DFT results

Compound, Symmetry, System, Functional, Remark, Result
MnP-type NiSi, Pnma, "Zn on Ni's site next to a vacancy of Ni, in the lowest form on its migration path", RPBE, a rival form or path lies close; not checked against measurements, lowest eigenvalue of the elastic dipole tensor (positive for lattice expansion) -0.9 eV; intermediate eigenvalue of the elastic dipole tensor (positive for lattice expansion) 0.7 eV; largest principal value of the elastic dipole tensor (positive for lattice expansion) 2.8 eV
AlN (aluminium nitride), -, "Mg_Al–H_i center, most favourable atomic arrangement for each defect charge", HSEsol, the pair may not be bound; not checked against measurements, "lowest of the three principal elastic dipole components, charge -2, Fermi level pinned to the VBM (positive = lattice dilation) 1.2 eV; second-largest principal value of the elastic dipole tensor P_ij at q = -2 with the Fermi level at the valence band edge (positive sign for expansion) 18.6 eV; maximum principal elastic dipole, charge -2, E_F − E_VBM = 0 (positive for expansion) 19.3 eV"
hexagonal lanthanum(III) oxide, -, "N_O–V_O center, most favourable atomic arrangement for each defect charge", DD-r2SCAN, not checked against measurements, "lowest of the three principal elastic dipole components, charge -1, Fermi level pinned to the VBM (positive = lattice dilation) 6.0 eV; second-largest principal value of the elastic dipole tensor P_ij at q = -1 with the Fermi level at the valence band edge (positive sign for expansion) 10.3 eV; maximum principal elastic dipole, charge -1, E_F − E_VBM = 0 (positive for expansion) 10.6 eV"
Si (elemental silicon), -, "In_i defect, in the lowest-lying minimum on its diffusion path", r²SCAN, a rival form or path lies close; this method missed its lab check, "lowest of the three principal elastic dipole components, charge +1, Fermi level pinned to the VBM (positive = lattice dilation) 9.4 eV; second-largest principal value of the elastic dipole tensor P_ij at q = +1 with the Fermi level at the valence band edge (positive sign for expansion) 9.4 eV; maximum principal elastic dipole, charge +1, E_F − E_VBM = 0 (positive for expansion) 19.0 eV"
HfZrO4, Pc, "S on O's site, an ordered alloy, in its lowest form at each charge", r²SCAN, the supercell may bias an open shell's anisotropy; not checked against measurements, "lowest of the three principal elastic dipole components, charge -1, Fermi level pinned to the VBM (positive = lattice dilation) 5.8 eV; second-largest principal value of the elastic dipole tensor P_ij at q = -1 with the Fermi level at the valence band edge (positive sign for expansion) 16.7 eV; maximum principal elastic dipole, charge -1, E_F − E_VBM = 0 (positive for expansion) 24.9 eV"
β-trisilicon tetranitride, -, "Os_Si defect, most favourable atomic arrangement for each defect charge", r²SCAN, the supercell may bias an open shell's anisotropy; not checked against measurements, "lowest of the three principal elastic dipole components, charge -1, Fermi level pinned to the VBM (positive = lattice dilation) 2.0 eV; second-largest principal value of the elastic dipole tensor P_ij at q = -1 with the Fermi level at the valence band edge (positive sign for expansion) 13.6 eV; maximum principal elastic dipole, charge -1, E_F − E_VBM = 0 (positive for expansion) 22.4 eV"
sinoite (disilicon dinitride oxide), -, "Ti_Si defect, most favourable atomic arrangement for each defect charge", HSE06, not checked against measurements, "minimum principal component of the elastic dipole tensor for q = 0 (positive = expansive) 4.6 eV; second-largest principal component of the elastic dipole tensor for charge state 0 (positive if the defect expands the lattice) 8.7 eV; P_1 in the 0 charge state (elastic dipole principal values ordered P_1 ≥ P_2 ≥ P_3, positive for dilatation of the crystal) 10.1 eV"
Ge (germanium), -, "Y_Ge defect, most favourable atomic arrangement for each defect charge", HSE06, -, "lowest of the three principal elastic dipole components, charge -1, Fermi level pinned to the VBM (positive = lattice dilation) -0.1 eV; second-largest principal value of the elastic dipole tensor P_ij at q = -1 with the Fermi level at the valence band edge (positive sign for expansion) 7.4 eV; maximum principal elastic dipole, charge -1, E_F − E_VBM = 0 (positive for expansion) 7.4 eV"
cubic boron monoarsenide, F-43m, "V_As defect, most favourable atomic arrangement for each defect charge", DD-r2SCAN, the same atoms are lower as another defect; not checked against measurements, "minimum principal component of the elastic dipole tensor for q = 0 (positive = expansive) -4.5 eV; second-largest principal component of the elastic dipole tensor for charge state 0 (positive if the defect expands the lattice) -2.9 eV; P_1 in the 0 charge state (elastic dipole principal values ordered P_1 ≥ P_2 ≥ P_3, positive for dilatation of the crystal) 2.3 eV"
hexagonal germanium oxide, -, "Cu_i defect, in the lowest-lying minimum on its diffusion path", GGA-PBEsol, not checked against measurements, "lowest of the three principal elastic dipole components, charge +1, Fermi level pinned to the VBM (positive = lattice dilation) 0.8 eV; second-largest principal value of the elastic dipole tensor P_ij at q = +1 with the Fermi level at the valence band edge (positive sign for expansion) 2.2 eV; maximum principal elastic dipole, charge +1, E_F − E_VBM = 0 (positive for expansion) 3.4 eV"
monoclinic ZrO2, P21/c, "Ti on Zr's site next to a vacancy of Zr, in its lowest form at each charge", HSE06, not checked against measurements, "lowest of the three principal elastic dipole components, charge -4, Fermi level pinned to the VBM (positive = lattice dilation) -2.6 eV; second-largest principal value of the elastic dipole tensor P_ij at q = -4 with the Fermi level at the valence band edge (positive sign for expansion) 2.3 eV; maximum principal elastic dipole, charge -4, E_F − E_VBM = 0 (positive for expansion) 19.1 eV"
HfSiO4 (hafnium orthosilicate), I41/amd, "V_Si defect, most favourable atomic arrangement for each defect charge", DD-r2SCAN, the supercell may bias an open shell's anisotropy; not checked against measurements, "lowest of the three principal elastic dipole components, charge -1, Fermi level pinned to the VBM (positive = lattice dilation) -3.7 eV; second-largest principal value of the elastic dipole tensor P_ij at q = -1 with the Fermi level at the valence band edge (positive sign for expansion) 6.9 eV; maximum principal elastic dipole, charge -1, E_F − E_VBM = 0 (positive for expansion) 13.0 eV"
monoclinic gallia, -, "Pt_Ga defect, most favourable atomic arrangement for each defect charge", r²SCAN, not checked against measurements, "lowest of the three principal elastic dipole components, charge +1, Fermi level pinned to the VBM (positive = lattice dilation) 1.6 eV; second-largest principal value of the elastic dipole tensor P_ij at q = +1 with the Fermi level at the valence band edge (positive sign for expansion) 4.0 eV; maximum principal elastic dipole, charge +1, E_F − E_VBM = 0 (positive for expansion) 5.1 eV"
3C-carborundum, F-43m, "Co_Si defect, most favourable atomic arrangement for each defect charge", HSE06, not checked against measurements, "minimum principal component of the elastic dipole tensor for q = 0 (positive = expansive) -0.9 eV; second-largest principal component of the elastic dipole tensor for charge state 0 (positive if the defect expands the lattice) -0.9 eV; P_1 in the 0 charge state (elastic dipole principal values ordered P_1 ≥ P_2 ≥ P_3, positive for dilatation of the crystal) 7.1 eV"
monoclinic hafnium dioxide, P21/c, "N_O defect, most favourable atomic arrangement for each defect charge", DD-r2SCAN, the supercell may bias an open shell's anisotropy; not checked against measurements, "lowest of the three principal elastic dipole components, charge +2, Fermi level pinned to the VBM (positive = lattice dilation) -0.6 eV; second-largest principal value of the elastic dipole tensor P_ij at q = +2 with the Fermi level at the valence band edge (positive sign for expansion) 5.0 eV; maximum principal elastic dipole, charge +2, E_F − E_VBM = 0 (positive for expansion) 10.0 eV"
TiN (titanium mononitride), -, "Cu_Ti–V_Ti center, in the lowest-lying minimum on its diffusion path", r²SCAN, a rival form or path lies close; not checked against measurements, lowest eigenvalue of the elastic dipole tensor (positive for lattice expansion) -8.0 eV; intermediate eigenvalue of the elastic dipole tensor (positive for lattice expansion) -3.6 eV; largest principal value of the elastic dipole tensor (positive for lattice expansion) -3.6 eV
α-MoSi2, I4/mmm, Zn on Mo's site, RPBE, not checked against measurements, lowest eigenvalue of the elastic dipole tensor (positive for lattice expansion) 0.3 eV; intermediate eigenvalue of the elastic dipole tensor (positive for lattice expansion) 7.1 eV; largest principal value of the elastic dipole tensor (positive for lattice expansion) 7.1 eV
alpha-quartz silicon dioxide, P3221, "F_O–H_i center, most favourable atomic arrangement for each defect charge", HSE06, the pair may not be bound; not checked against measurements, "lowest of the three principal elastic dipole components, charge -2, Fermi level pinned to the VBM (positive = lattice dilation) -0.1 eV; second-largest principal value of the elastic dipole tensor P_ij at q = -2 with the Fermi level at the valence band edge (positive sign for expansion) 4.3 eV; maximum principal elastic dipole, charge -2, E_F − E_VBM = 0 (positive for expansion) 5.1 eV"
GaN (gallium(III) nitride), -, "O_i defect, most favourable atomic arrangement for each defect charge", DD-r2SCAN, the same atoms are lower as another defect; not checked against measurements, "lowest of the three principal elastic dipole components, charge +1, Fermi level pinned to the VBM (positive = lattice dilation) 11.6 eV; second-largest principal value of the elastic dipole tensor P_ij at q = +1 with the Fermi level at the valence band edge (positive sign for expansion) 13.3 eV; maximum principal elastic dipole, charge +1, E_F − E_VBM = 0 (positive for expansion) 22.2 eV"
fluorite-type cobalt disilicide, Fm-3m, "Mg_Co–V_Co center, in the lowest-lying minimum on its diffusion path", RPBE, not checked against measurements, lowest eigenvalue of the elastic dipole tensor (positive for lattice expansion) 4.5 eV; intermediate eigenvalue of the elastic dipole tensor (positive for lattice expansion) 12.8 eV; largest principal value of the elastic dipole tensor (positive for lattice expansion) 13.4 eV
θ-aluminium oxide, C2/m, "Ge_Al–V_Al center, in the lowest-lying minimum on its diffusion path", r²SCAN, not checked against measurements, "lowest of the three principal elastic dipole components, charge -2, Fermi level pinned to the VBM (positive = lattice dilation) -11.2 eV; second-largest principal value of the elastic dipole tensor P_ij at q = -2 with the Fermi level at the valence band edge (positive sign for expansion) 7.9 eV; maximum principal elastic dipole, charge -2, E_F − E_VBM = 0 (positive for expansion) 8.6 eV"
cubic Y2O3, Ia-3, "F on O's site next to F on O's site, in its lowest form at each charge", r²SCAN, the supercell may bias an open shell's anisotropy; not checked against measurements, "lowest of the three principal elastic dipole components, charge -1, Fermi level pinned to the VBM (positive = lattice dilation) 7.7 eV; second-largest principal value of the elastic dipole tensor P_ij at q = -1 with the Fermi level at the valence band edge (positive sign for expansion) 9.7 eV; maximum principal elastic dipole, charge -1, E_F − E_VBM = 0 (positive for expansion) 10.7 eV"
InGaZnO4 (indium gallium zinc oxide), P2/m, "Sb_Ga defect, cation-ordered cell, minimum-energy defect configuration for every charge state", r²SCAN, not checked against measurements, "minimum principal component of the elastic dipole tensor for q = 0 (positive = expansive) 8.4 eV; second-largest principal component of the elastic dipole tensor for charge state 0 (positive if the defect expands the lattice) 14.1 eV; P_1 in the 0 charge state (elastic dipole principal values ordered P_1 ≥ P_2 ≥ P_3, positive for dilatation of the crystal) 17.4 eV"
CuAu-I ordered InGaAs2, -, "V_In defect, atomically ordered alloy, global-minimum geometry for each charge state q", r²SCAN, not checked against measurements, "lowest of the three principal elastic dipole components, charge -2, Fermi level pinned to the VBM (positive = lattice dilation) -17.6 eV; second-largest principal value of the elastic dipole tensor P_ij at q = -2 with the Fermi level at the valence band edge (positive sign for expansion) -9.9 eV; maximum principal elastic dipole, charge -2, E_F − E_VBM = 0 (positive for expansion) -3.7 eV"
bixbyite indium sesquioxide, Ia-3, "F_O–N_O center, most favourable atomic arrangement for each defect charge", DD-r2SCAN, not checked against measurements, "minimum principal component of the elastic dipole tensor for q = 0 (positive = expansive) 3.5 eV; second-largest principal component of the elastic dipole tensor for charge state 0 (positive if the defect expands the lattice) 4.7 eV; P_1 in the 0 charge state (elastic dipole principal values ordered P_1 ≥ P_2 ≥ P_3, positive for dilatation of the crystal) 5.5 eV"
W (wolfram), -, "Si_W–V_W center, in the lowest-lying minimum on its diffusion path", GGA-PBEsol, this method missed its lab check, lowest eigenvalue of the elastic dipole tensor (positive for lattice expansion) -17.9 eV; intermediate eigenvalue of the elastic dipole tensor (positive for lattice expansion) -16.1 eV; largest principal value of the elastic dipole tensor (positive for lattice expansion) -16.1 eV
MgO (magnesia), -, "Ga_Mg–V_Mg center, in the lowest-lying minimum on its diffusion path", HSE06, a rival form or path lies close; not checked against measurements, "lowest of the three principal elastic dipole components, charge -1, Fermi level pinned to the VBM (positive = lattice dilation) 1.6 eV; second-largest principal value of the elastic dipole tensor P_ij at q = -1 with the Fermi level at the valence band edge (positive sign for expansion) 1.6 eV; maximum principal elastic dipole, charge -1, E_F − E_VBM = 0 (positive for expansion) 2.2 eV"
cassiterite (stannic oxide), -, "V_O–H_i center, most favourable atomic arrangement for each defect charge", DD-r2SCAN, the pair may not be bound; not checked against measurements, "lowest of the three principal elastic dipole components, charge +3, Fermi level pinned to the VBM (positive = lattice dilation) -1.2 eV; second-largest principal value of the elastic dipole tensor P_ij at q = +3 with the Fermi level at the valence band edge (positive sign for expansion) 8.1 eV; maximum principal elastic dipole, charge +3, E_F − E_VBM = 0 (positive for expansion) 11.7 eV"
ZnO (zinc(II) oxide), -, "Cu_Zn–V_Zn center, most favourable atomic arrangement for each defect charge", HSE06, not checked against measurements, "lowest of the three principal elastic dipole components, charge -2, Fermi level pinned to the VBM (positive = lattice dilation) -0.1 eV; second-largest principal value of the elastic dipole tensor P_ij at q = -2 with the Fermi level at the valence band edge (positive sign for expansion) 2.2 eV; maximum principal elastic dipole, charge -2, E_F − E_VBM = 0 (positive for expansion) 2.8 eV"
ε-cobalt monosilicide, -, Cu_Co defect, r²SCAN, not checked against measurements, lowest eigenvalue of the elastic dipole tensor (positive for lattice expansion) 3.4 eV; intermediate eigenvalue of the elastic dipole tensor (positive for lattice expansion) 3.4 eV; largest principal value of the elastic dipole tensor (positive for lattice expansion) 5.5 eV
cubic diamond (carbon), -, "Re_C defect, most favourable atomic arrangement for each defect charge", HSE06, -, "minimum principal component of the elastic dipole tensor for q = 0 (positive = expansive) 39.9 eV; second-largest principal component of the elastic dipole tensor for charge state 0 (positive if the defect expands the lattice) 39.9 eV; P_1 in the 0 charge state (elastic dipole principal values ordered P_1 ≥ P_2 ≥ P_3, positive for dilatation of the crystal) 46.5 eV"
zincblende zinc(II) sulfide, -, "V_S defect, most favourable atomic arrangement for each defect charge", HSE06, not checked against measurements, "minimum principal component of the elastic dipole tensor for q = 0 (positive = expansive) -10.7 eV; second-largest principal component of the elastic dipole tensor for charge state 0 (positive if the defect expands the lattice) -10.7 eV; P_1 in the 0 charge state (elastic dipole principal values ordered P_1 ≥ P_2 ≥ P_3, positive for dilatation of the crystal) -4.4 eV"